Calculations on the short-circuited TiN(111)/Pca2_1-Hf<sub>0.5</sub>Zr<sub>0.5</sub>O<sub>2</sub>(001)/TiN(111) heterostructure with each electrode terminated by its N plane (8 cation planes thick, ordered alloy, rock-salt TiN strained to fit the film, abrupt single-domain model, polarization counted from cubic fluorite, with 1/2 H added for each outermost cation at its top interface, polarized toward the top interface, at the interface that the polarization points toward) with r²SCAN+rVV10 (remark: not checked against measurements; an electrode reconstructed; the film reconstructed here) yield an areal density of O-H bonds of 1.3 per nm², a shortest length of O-H bonds of 1.03 Å and a mean length of O-H bonds of 1.03 Å.